Calculated properties

wurtzite CoO(0001) with 5.7 bridging OH per nm² (a model of cobalt's native oxide), tricarbonyl(trimethylenemethane)ruthenium adsorbed, 1.40 nm² cell | r2SCAN+rVV10 | shortest distance from the molecule's H to the surface's Co 2.53 Å | net Bader charge of the adsorbed molecule -0.04 e
the reaction Ir(EtCp)(cod)* + O* → Ir(cyclo[CCH2CH2CHCHCH2CH2CH])(EtCp)* + OH* on Ir(111), cod: 1,5-cyclooctadiene | harmonic transition-state theory on rev-vdW-DF2 (remark: this method missed its lab check on barriers; a lower path, on which other bonds change too, may exist) | log10 of the forward rate constant in s⁻¹ (200 °C, per site at unit coverages) 4.1 | log10 of the forward rate constant in s⁻¹ (300 °C, per site at unit coverages) 5.6 | log10 of the forward rate constant in s⁻¹ (400 °C, per site at unit coverages) 6.7 | log10 of the backward rate constant in s⁻¹ (300 °C, per site at unit coverages) -13.9
gaseous CH3NCH2, 10 Pa in 100 Pa of N2 | unimolecular rate theory on ωB97M(2)//PBE0-D3(BJ) (remark: the same calculation in ωB97M-V missed its lab check on main-group rates; faster routes may be missing) | log10 of an upper bound on the total one-step unimolecular decomposition rate in s⁻¹ (100 °C) -26.0 | log10 of an upper bound on the total one-step unimolecular decomposition rate in s⁻¹ (200 °C) -17.2 | log10 of an upper bound on the total one-step unimolecular decomposition rate in s⁻¹ (300 °C) -11.6 | log10 of an upper bound on the total one-step unimolecular decomposition rate in s⁻¹ (400 °C) -7.7 | temperature at which an upper bound on the total one-step unimolecular decomposition rate reaches 0.01 s⁻¹ 645 °C
surface-bound CH on the (321) facet of molybdenum, supercell area of 1.11 nm² | optB88-vdW//rev-vdW-DF2 (remark: the surface itself rearranges; at best metastable in rev-vdW-DF2) | mean formation energy per adsorbate (11.7 per nm², against CH4(g) and H2(g)) 0.67 eV